Simulation summary

crystal; system; method; remark; result
aqueous cleavage of the Hf-O bond of Hf(OH)3-OY(OH)2(H2O) (a cluster model of doped or mixed HfO2) by acid hydrolysis with H3O⁺; 3 further explicit waters, etchant at 1 mol/L, hydrolysis; ωB97M-V/SMD//B3LYP-D4; "this method missed its lab check; the metal has fewer neighbors than in many solids, so may react far more easily than its film; the metal may hold too few waters; ωB97M-V's barriers on metals are below measured ones; forms with a further bridge, which can be much lower, were left out"; "in vacuo electronic energy contribution to the free energy of activation at 25 °C 67.2 kJ mol⁻¹; continuum solvation correction ΔΔG_solv to the free-energy barrier at 25 °C -0.1 kJ mol⁻¹; finite-temperature enthalpy correction to the Gibbs free energy barrier (without ZPVE) at 25 °C 0.6 kJ mol⁻¹"
aqueous cleavage of the Si-Sb bond of SiH2(OH)-SbH2 (a cluster model of antimony-doped silicon) by acid hydrolysis with H3O⁺; 3 further explicit waters, etchant at 1 mol/L, associative path; ωB97M-V/SMD//B3LYP-D4; "this method missed its lab check; probably too high, as the hydronium must stay beside the bond"; "in vacuo electronic energy contribution to the free energy of activation at 25 °C 36.0 kJ mol⁻¹; continuum solvation correction ΔΔG_solv to the free-energy barrier at 25 °C 21.1 kJ mol⁻¹; ΔZPE term of the free-energy barrier ΔG‡ at 25 °C -1.6 kJ mol⁻¹; finite-temperature enthalpy correction to the Gibbs free energy barrier (without ZPVE) at 25 °C -3.3 kJ mol⁻¹; entropy term (-TΔS) of the free energy barrier at 25 °C 58.5 kJ mol⁻¹"
oxidation of the Si–Si bond in the silicon cluster model Si(OH)₃–SiH(SiH₃)₂ by aqueous peracetic acid; 3 further explicit waters, etchant at 1 mol/L, multistep oxidation; ωB97M-V/SMD//B3LYP-D4; this method missed its lab check; "in vacuo electronic energy contribution to the free energy of activation at 25 °C -3.2 kJ mol⁻¹; continuum solvation correction ΔΔG_solv to the free-energy barrier at 25 °C 5.5 kJ mol⁻¹; ΔZPE term of the free-energy barrier ΔG‡ at 25 °C 7.5 kJ mol⁻¹; finite-temperature enthalpy correction to the Gibbs free energy barrier (without ZPVE) at 25 °C -1.8 kJ mol⁻¹; entropy term (-TΔS) of the free energy barrier at 25 °C 60.4 kJ mol⁻¹"
cleavage of the Ge–O bond by aqueous HF₂⁻ in the GeH(SiH₃)₂-OH cluster model of SiGe; 3 further explicit waters, etchant at 1 mol/L, associative path; ωB97M-V/SMD//B3LYP-D4; this method missed its lab check; "in vacuo electronic energy contribution to the free energy of activation at 25 °C -17.9 kJ mol⁻¹; continuum solvation correction ΔΔG_solv to the free-energy barrier at 25 °C 13.6 kJ mol⁻¹; ΔZPE term of the free-energy barrier ΔG‡ at 25 °C -3.0 kJ mol⁻¹; finite-temperature enthalpy correction to the Gibbs free energy barrier (without ZPVE) at 25 °C 1.1 kJ mol⁻¹; entropy term (-TΔS) of the free energy barrier at 25 °C 50.0 kJ mol⁻¹"
aqueous reaction Ti(OSiH₃)₂(OH)-OSiH₃ + F⁻ (Ti–O cleavage, Ti silicate cluster model); 3 further explicit waters, etchant at 1 mol/L, a path on which the metal first binds the new group; ωB97M-V/SMD//B3LYP-D4; "this method missed its lab check; the metal has fewer neighbors than in many solids, so may react far more easily than its film; the metal may hold too few waters; ωB97M-V's barriers on metals are below measured ones; forms with a further bridge, which can be much lower, were left out"; "in vacuo electronic energy contribution to the free energy of activation at 25 °C 64.4 kJ mol⁻¹; continuum solvation correction ΔΔG_solv to the free-energy barrier at 25 °C -23.3 kJ mol⁻¹; ΔZPE term of the free-energy barrier ΔG‡ at 25 °C -3.5 kJ mol⁻¹; finite-temperature enthalpy correction to the Gibbs free energy barrier (without ZPVE) at 25 °C -4.3 kJ mol⁻¹; entropy term (-TΔS) of the free energy barrier at 25 °C 8.0 kJ mol⁻¹"
aqueous Si(OH)₃-NHSi(CH₃)₃ + HF + H₃O⁺ reaction (Si–N cleavage, SiCN cluster model); 3 further explicit waters, etchant at 1 mol/L, its parts already together, associative path; ωB97M-V/SMD//B3LYP-D4; "this method missed its lab check; ωB97M-V's Si-N barriers are far below those from measured etch rates"; "in vacuo electronic energy contribution to the free energy of activation at 25 °C 68.5 kJ mol⁻¹; continuum solvation correction ΔΔG_solv to the free-energy barrier at 25 °C -32.8 kJ mol⁻¹; ΔZPE term of the free-energy barrier ΔG‡ at 25 °C -5.8 kJ mol⁻¹; finite-temperature enthalpy correction to the Gibbs free energy barrier (without ZPVE) at 25 °C -0.2 kJ mol⁻¹; entropy term (-TΔS) of the free energy barrier at 25 °C 0.9 kJ mol⁻¹"
edge-site SiH(OH)-Si bond of a Si10 cluster model of H-terminated Si(100), oxidized in water by a H₂O₂ + HCl mixture; 3 further explicit waters, etchant at 1 mol/L, its parts already together, multistep oxidation; ωB97M-V/SMD//B3LYP-D4; this method missed its lab check; "in vacuo electronic energy contribution to the free energy of activation at 25 °C 56.2 kJ mol⁻¹; continuum solvation correction ΔΔG_solv to the free-energy barrier at 25 °C -8.3 kJ mol⁻¹; ΔZPE term of the free-energy barrier ΔG‡ at 25 °C -4.4 kJ mol⁻¹; finite-temperature enthalpy correction to the Gibbs free energy barrier (without ZPVE) at 25 °C -1.9 kJ mol⁻¹; entropy term (-TΔS) of the free energy barrier at 25 °C 59.9 kJ mol⁻¹"
Si(OH)₃-OH(aq) hydrolysis via Si–O scission; no further explicit waters, etchant at 1 mol/L, associative path; ωB97M-V/SMD//B3LYP-D4; this method missed its lab check; "in vacuo electronic energy contribution to the free energy of activation at 25 °C 83.6 kJ mol⁻¹; continuum solvation correction ΔΔG_solv to the free-energy barrier at 25 °C 23.9 kJ mol⁻¹; ΔZPE term of the free-energy barrier ΔG‡ at 25 °C 4.4 kJ mol⁻¹; finite-temperature enthalpy correction to the Gibbs free energy barrier (without ZPVE) at 25 °C -5.2 kJ mol⁻¹; entropy term (-TΔS) of the free energy barrier at 25 °C 32.9 kJ mol⁻¹"
H₃PO₄-induced splitting of In(OH)F(H₂O)-NHIn(OH)₂(H₂O) (InN model cluster) at its In–N bond under aqueous conditions; 3 further explicit waters, etchant at 1 mol/L, a path on which the metal first binds the new group; ωB97M-V/SMD//B3LYP-D4; "this method missed its lab check; the metal has fewer neighbors than in many solids, so may react far more easily than its film; the metal may hold too few waters; ωB97M-V's barriers on metals are below measured ones; forms with a further bridge, which can be much lower, were left out"; "in vacuo electronic energy contribution to the free energy of activation at 25 °C 20.2 kJ mol⁻¹; continuum solvation correction ΔΔG_solv to the free-energy barrier at 25 °C 44.3 kJ mol⁻¹; ΔZPE term of the free-energy barrier ΔG‡ at 25 °C 6.2 kJ mol⁻¹; finite-temperature enthalpy correction to the Gibbs free energy barrier (without ZPVE) at 25 °C -4.9 kJ mol⁻¹; entropy term (-TΔS) of the free energy barrier at 25 °C 10.9 kJ mol⁻¹"
Zn-Te bond oxidation in an aqueous medium with H₂O₂ as the oxidizing agent (ZnTe represented by a Zn(OH)(H₂O)₂-TeH cluster); 3 further explicit waters, etchant at 1 mol/L, multistep oxidation; ωB97M-V/SMD//B3LYP-D4; "this method missed its lab check; probably too high, as this functional overestimates saddles with a long O-O bond; the metal has fewer neighbors than in many solids, so may react far more easily than its film; the metal may hold too few waters; ωB97M-V's barriers on metals are below measured ones"; "in vacuo electronic energy contribution to the free energy of activation at 25 °C 102.8 kJ mol⁻¹; continuum solvation correction ΔΔG_solv to the free-energy barrier at 25 °C 0.5 kJ mol⁻¹; ΔZPE term of the free-energy barrier ΔG‡ at 25 °C -9.1 kJ mol⁻¹; finite-temperature enthalpy correction to the Gibbs free energy barrier (without ZPVE) at 25 °C -0.3 kJ mol⁻¹; entropy term (-TΔS) of the free energy barrier at 25 °C 3.5 kJ mol⁻¹"
the aqueous cleavage of the Si-N bond of Si(OH)-NH at a corner of the cage Si4(NH)6, whose other corners bear H (a cluster model of silicon nitride) by F⁻; 3 further explicit waters, etchant at 1 mol/L, associative path; ωB97M-V/SMD//B3LYP-D4; "this method missed its lab check; ωB97M-V's Si-N barriers are far below those from measured etch rates"; "in vacuo electronic energy contribution to the free energy of activation at 25 °C -88.3 kJ mol⁻¹; continuum solvation correction ΔΔG_solv to the free-energy barrier at 25 °C 66.7 kJ mol⁻¹; ΔZPE term of the free-energy barrier ΔG‡ at 25 °C 10.3 kJ mol⁻¹"
the aqueous cleavage of the In-N bond of InF2(H2O)-NHIn(OH)2(H2O) (a cluster model of InN) by F⁻; 3 further explicit waters, etchant at 1 mol/L, a path on which the metal first binds the new group; ωB97M-V/SMD//B3LYP-D4; "this method missed its lab check; the metal has fewer neighbors than in many solids, so may react far more easily than its film; the metal may hold too few waters; ωB97M-V's barriers on metals are below measured ones; forms with a further bridge, which can be much lower, were left out"; "in vacuo electronic energy contribution to the free energy of activation at 25 °C 57.7 kJ mol⁻¹; continuum solvation correction ΔΔG_solv to the free-energy barrier at 25 °C 18.4 kJ mol⁻¹; ΔZPE term of the free-energy barrier ΔG‡ at 25 °C -0.8 kJ mol⁻¹; finite-temperature enthalpy correction to the Gibbs free energy barrier (without ZPVE) at 25 °C -2.0 kJ mol⁻¹; entropy term (-TΔS) of the free energy barrier at 25 °C 3.4 kJ mol⁻¹"
aqueous cleavage of the Si-Si bond of Si(OH)₂-Si on an edge of a ten-atom silicon cage capped with H, as on a (100) face (a cluster model of silicon), by OH⁻ with N(CH₃)₄⁺; 3 further explicit waters, etchant at 1 mol/L, its parts already together, associative path; ωB97M-V/SMD//B3LYP-D4; this method missed its lab check; "in vacuo electronic energy contribution to the free energy of activation at 25 °C 61.8 kJ mol⁻¹; continuum solvation correction ΔΔG_solv to the free-energy barrier at 25 °C -5.6 kJ mol⁻¹; ΔZPE term of the free-energy barrier ΔG‡ at 25 °C -3.6 kJ mol⁻¹; finite-temperature enthalpy correction to the Gibbs free energy barrier (without ZPVE) at 25 °C -2.1 kJ mol⁻¹; entropy term (-TΔS) of the free energy barrier at 25 °C 5.8 kJ mol⁻¹"
Si-O bond breaking by H₃PO₄ (aqueous, SiO_xN_y cluster model Si(OSiH₃)₂(NH₂)-OSiH₃); 3 further explicit waters, etchant at 1 mol/L, associative path; ωB97M-V/SMD//B3LYP-D4; "this method missed its lab check; probably overstates the barrier, as another protonated group would leave first; rough, as its top isn't a saddle"; "in vacuo electronic energy contribution to the free energy of activation at 25 °C 94.1 kJ mol⁻¹; continuum solvation correction ΔΔG_solv to the free-energy barrier at 25 °C -43.8 kJ mol⁻¹; ΔZPE term of the free-energy barrier ΔG‡ at 25 °C -1.4 kJ mol⁻¹; entropy term (-TΔS) of the free energy barrier at 25 °C 7.0 kJ mol⁻¹"
Si–N bond cleavage by F⁻ in the silicon nitride cluster model SiF₃-NHSiH₃ in aqueous solution; 4 further explicit waters, etchant at 1 mol/L, associative path; ωB97M-V/SMD//B3LYP-D4; "this method missed its lab check; ωB97M-V's Si-N barriers are far below those from measured etch rates"; "in vacuo electronic energy contribution to the free energy of activation at 25 °C 91.8 kJ mol⁻¹; continuum solvation correction ΔΔG_solv to the free-energy barrier at 25 °C -46.3 kJ mol⁻¹; ΔZPE term of the free-energy barrier ΔG‡ at 25 °C -7.3 kJ mol⁻¹; finite-temperature enthalpy correction to the Gibbs free energy barrier (without ZPVE) at 25 °C -6.3 kJ mol⁻¹; entropy term (-TΔS) of the free energy barrier at 25 °C 13.9 kJ mol⁻¹"
aqueous cleavage of the Sn-O bond of Sn(OH)3-OZn(OH)(H2O)2 (a cluster model of an oxide of In, Ga, Zn or Sn, such as IGZO or ITO) by HF with H3O⁺; 3 further explicit waters, etchant at 1 mol/L, its parts already together, a path on which the metal first binds the new group; ωB97M-V/SMD//B3LYP-D4; "this method missed its lab check; the metal has fewer neighbors than in many solids, so may react far more easily than its film; the metal may hold too few waters; ωB97M-V's barriers on metals are below measured ones; forms with a further bridge, which can be much lower, were left out"; "in vacuo electronic energy contribution to the free energy of activation at 25 °C 159.1 kJ mol⁻¹; continuum solvation correction ΔΔG_solv to the free-energy barrier at 25 °C -105.3 kJ mol⁻¹; ΔZPE term of the free-energy barrier ΔG‡ at 25 °C -14.5 kJ mol⁻¹; finite-temperature enthalpy correction to the Gibbs free energy barrier (without ZPVE) at 25 °C -1.9 kJ mol⁻¹; entropy term (-TΔS) of the free energy barrier at 25 °C 2.3 kJ mol⁻¹"
aqueous cleavage of the Si-O bond of Si(CH3)3-OH (a cluster model of a low-k organosilicate) by OH⁻; 3 further explicit waters, etchant at 1 mol/L, associative path; ωB97M-V/SMD//B3LYP-D4; this method missed its lab check; "in vacuo electronic energy contribution to the free energy of activation at 25 °C -47.7 kJ mol⁻¹; continuum solvation correction ΔΔG_solv to the free-energy barrier at 25 °C 54.0 kJ mol⁻¹; ΔZPE term of the free-energy barrier ΔG‡ at 25 °C 13.1 kJ mol⁻¹; finite-temperature enthalpy correction to the Gibbs free energy barrier (without ZPVE) at 25 °C -3.3 kJ mol⁻¹; entropy term (-TΔS) of the free energy barrier at 25 °C 59.0 kJ mol⁻¹"
F⁻-mediated splitting of ScCl₂(H₂O)-OSc(OH)₂(H₂O) (Sc₂O₃ model cluster) at its Sc–O bond under aqueous conditions; 3 further explicit waters, etchant at 1 mol/L, a path on which the metal first binds the new group; ωB97M-V/SMD//B3LYP-D4; "this method missed its lab check; another path, with a much lower barrier, may be taken instead; the metal has fewer neighbors than in many solids, so may react far more easily than its film; the metal may hold too few waters; ωB97M-V's barriers on metals are below measured ones; forms with a further bridge, which can be much lower, were left out"; "in vacuo electronic energy contribution to the free energy of activation at 25 °C 3.1 kJ mol⁻¹; continuum solvation correction ΔΔG_solv to the free-energy barrier at 25 °C 55.2 kJ mol⁻¹; ΔZPE term of the free-energy barrier ΔG‡ at 25 °C -8.3 kJ mol⁻¹; finite-temperature enthalpy correction to the Gibbs free energy barrier (without ZPVE) at 25 °C -2.4 kJ mol⁻¹; entropy term (-TΔS) of the free energy barrier at 25 °C 3.5 kJ mol⁻¹"
F⁻-mediated splitting of Al(NH₂)₂(NH₃)-NHAl(NH₂)₂(NH₃) (AlN model cluster) at its Al–N bond under aqueous conditions; 3 further explicit waters, etchant at 1 mol/L, a path on which the metal first binds the new group; ωB97M-V/SMD//B3LYP-D4; "this method missed its lab check; the metal has fewer neighbors than in many solids, so may react far more easily than its film; the metal may hold too few waters; ωB97M-V's barriers on metals are below measured ones; forms with a further bridge, which can be much lower, were left out"; "in vacuo electronic energy contribution to the free energy of activation at 25 °C 99.5 kJ mol⁻¹; continuum solvation correction ΔΔG_solv to the free-energy barrier at 25 °C -24.3 kJ mol⁻¹; ΔZPE term of the free-energy barrier ΔG‡ at 25 °C -8.3 kJ mol⁻¹; finite-temperature enthalpy correction to the Gibbs free energy barrier (without ZPVE) at 25 °C 2.0 kJ mol⁻¹; entropy term (-TΔS) of the free energy barrier at 25 °C -5.7 kJ mol⁻¹"
Si-O bond-breaking step in wet etching of Al silicate by aqueous HF plus H₃O⁺ (cluster model Si(OH)₃-OAl(OH)₂(H₂O)); 3 further explicit waters, etchant at 1 mol/L, its parts already together, associative path; ωB97M-V/SMD//B3LYP-D4; "this method missed its lab check; the metal has fewer neighbors than in many solids, so may react far more easily than its film; the metal may hold too few waters; forms with a further bridge, which can be much lower, were left out"; "in vacuo electronic energy contribution to the free energy of activation at 25 °C 31.8 kJ mol⁻¹; ΔZPE term of the free-energy barrier ΔG‡ at 25 °C -7.0 kJ mol⁻¹; finite-temperature enthalpy correction to the Gibbs free energy barrier (without ZPVE) at 25 °C -7.1 kJ mol⁻¹; entropy term (-TΔS) of the free energy barrier at 25 °C 16.4 kJ mol⁻¹"
aqueous Si–N hydrolysis of the SiF₃-NHSi(NH₂)₃ cluster model of SiN_x with water as the attacking species; 3 further explicit waters, in pure water, associative path; ωB97M-V/SMD//B3LYP-D4; "this method missed its lab check; ωB97M-V's Si-N barriers are far below those from measured etch rates"; "in vacuo electronic energy contribution to the free energy of activation at 25 °C 22.4 kJ mol⁻¹; continuum solvation correction ΔΔG_solv to the free-energy barrier at 25 °C 37.2 kJ mol⁻¹; ΔZPE term of the free-energy barrier ΔG‡ at 25 °C -8.6 kJ mol⁻¹; finite-temperature enthalpy correction to the Gibbs free energy barrier (without ZPVE) at 25 °C -5.4 kJ mol⁻¹; entropy term (-TΔS) of the free energy barrier at 25 °C 10.7 kJ mol⁻¹"
aqueous reaction Si(OH)₃-NH₂ + OH⁻ (Si–N scission, SiN_x cluster model); 2 further explicit waters, etchant at 1 mol/L, associative path; ωB97M-V/SMD//B3LYP-D4; "this method missed its lab check; ωB97M-V's Si-N barriers are far below those from measured etch rates"; "in vacuo electronic energy contribution to the free energy of activation at 25 °C 23.3 kJ mol⁻¹; continuum solvation correction ΔΔG_solv to the free-energy barrier at 25 °C 27.2 kJ mol⁻¹; ΔZPE term of the free-energy barrier ΔG‡ at 25 °C -7.0 kJ mol⁻¹; finite-temperature enthalpy correction to the Gibbs free energy barrier (without ZPVE) at 25 °C -0.7 kJ mol⁻¹; entropy term (-TΔS) of the free energy barrier at 25 °C 1.5 kJ mol⁻¹"
H₃PO₄-induced splitting of Al(OH)₂(H₂O)-NHAl(OH)₂(H₂O) (AlN model cluster) at its Al–N bond under aqueous conditions; 3 further explicit waters, etchant at 1 mol/L, a path on which the metal first binds the new group; ωB97M-V/SMD//B3LYP-D4; "this method missed its lab check; the metal has fewer neighbors than in many solids, so may react far more easily than its film; the metal may hold too few waters; ωB97M-V's barriers on metals are below measured ones; forms with a further bridge, which can be much lower, were left out"; "in vacuo electronic energy contribution to the free energy of activation at 25 °C -36.4 kJ mol⁻¹; continuum solvation correction ΔΔG_solv to the free-energy barrier at 25 °C 109.3 kJ mol⁻¹; ΔZPE term of the free-energy barrier ΔG‡ at 25 °C -11.7 kJ mol⁻¹; finite-temperature enthalpy correction to the Gibbs free energy barrier (without ZPVE) at 25 °C 1.3 kJ mol⁻¹; entropy term (-TΔS) of the free energy barrier at 25 °C -4.1 kJ mol⁻¹"